compound; case; functional; remark; result
thermal ALD of TiSi2 on Si-terminated C49-TiSi2(021) (axes a < c < b) from Ti(CH3)Cl3, then Si2Cl6, then H2; doses: 10 Pa for 2 s then 100 Pa for 10 s then 100 Pa for 10 s, with 5 s purges; a mean-field microkinetic model on r²SCAN+rVV10//rev-vdW-DF2 (worse than guessing on published processes); "this model missed its lab check; the model has no sink for the precursor's carbon, so any that stays limits growth; no growth of TiSi2, with solid C favoured; that may be false, as this functional puts deposition too far uphill"; "net Si GPC at 100 °C 0.00 atoms/nm²; net Ti GPC at 100 °C 0.00 atoms/nm²; net Si GPC at 200 °C 0.00 atoms/nm²; net Ti GPC at 200 °C 0.00 atoms/nm²"
thermal ALD of Ti5Si3 on Si/Ti-terminated Ti5Si3(0001) from Ti(N(CH3)2)2Cl2, then SiH3N(CH3)2; doses: 10 Pa for 2 s then 100 Pa for 10 s, with 5 s purges; a mean-field microkinetic model on optB88-vdW//rev-vdW-DF2 (worse than guessing on published processes); "this model missed its lab check; growth from the precursor alone may be false; the model has no sink for the precursor's carbon, so any that stays limits growth; no growth of Ti5Si3, with solid TiC favoured; that may be false, as this functional puts deposition too far uphill"; "net Si GPC at 100 °C 0.00 atoms/nm²; net Ti GPC at 100 °C 0.00 atoms/nm²"
thermal ALD of ZrSi2 on Si-terminated ZrSi2(021) (axes c < a < b) from ZrF4, then SiHCl3, then H2; doses: 10 Pa for 2 s then 100 Pa for 10 s then 100 Pa for 10 s, with 5 s purges; a mean-field microkinetic model on rev-vdW-DF2 (worse than guessing on published processes); "this model missed its lab check; some by-products' volatility is assumed; saturation is unsure, as dense layers rebuild the surface; no growth of ZrSi2, with solid ZrCl3 favoured; that may be false, as this functional puts deposition too far uphill; growth may be false, as a reactant would probably just condense"; "net Si GPC at 100 °C 0.00 atoms/nm²; net Zr GPC at 100 °C 0.00 atoms/nm²; net Si GPC at 200 °C -0.036 atoms/nm²; net Zr GPC at 200 °C 0.00 atoms/nm²"